HSE06 on r2SCAN geometries gives an O atom (bonded to 2 In and 1 Zn at 1.88 to 2.10 Å) in low-density non-crystalline InGaZnO4 (mass density 4.75 g/cm³) (defect-free quenched configuration #4) (remark: such values missed their lab check; a learned potential made the glass) a quadrupole coupling C_Q of ¹⁷O of 5.62 MHz.